LiEu2ZnIn2 (#187) by r2SCAN meta-GGA => E_form -0.40 eV/atom
FeB-type titanium monosilicide (#62) by DFT (PBE) => calculated band gap 0.00 eV; vs observed: band gap = 0 eV (metallic, no gap)